Calculations on TiW2CrN2 in P4mm with HSE06 yield a computed band gap Eg of 0.00 eV. With r²SCAN, we obtain for WMn2GaB4 in Pmmm (remark: doubtful) an orbital magnetic moment of the most magnetic element of 0.010 μB.